{"compound": "melt-quenched amorphous (SiO2)0.773(K2O)0.184(Al2O3)0.043", "method": "r2SCAN+rVV10", "remark": "a learned potential made the glass", "volumetric mass density [g/cm3]": 2.366, "modulus of elasticity in tension [GPa]": 46.6, "⟨CN_cation⟩": 4.85, "mean nearest-neighbour bond distance [angstrom]": 2.168, "formation energy E_f [eV per atom]": -2.87}
{"compound": "melt-quenched amorphous Al0.45Si0.25Y0.25B0.05O1.28N0.23", "method": "r2SCAN+rVV10", "remark": "a learned potential made the glass", "volumetric mass density [g/cm3]": 3.578, "modulus of elasticity in tension [GPa]": 118, "⟨CN_cation⟩": 4.74, "mean nearest-neighbour bond distance [angstrom]": 1.949, "formation energy E_f [eV per atom]": -2.97}
{"compound": "amorphous As41Ge29Te30", "method": "r2SCAN+rVV10", "remark": "a learned potential made the glass", "volumetric mass density [g/cm3]": 5.232, "modulus of elasticity in tension [GPa]": 28.9, "mean coordination number ⟨r⟩": 3.00, "mean nearest-neighbour bond distance [angstrom]": 2.565, "formation energy E_f [eV per atom]": 0.0908}
{"compound": "a-Ca67Zr20La13 (at.%)", "method": "r2SCAN", "remark": "a learned potential made the glass", "volumetric mass density [g/cm3]": 2.732, "mean coordination number ⟨r⟩": 12.2, "mean nearest-neighbour bond distance [angstrom]": 3.775, "formation energy E_f [eV per atom]": 0.168}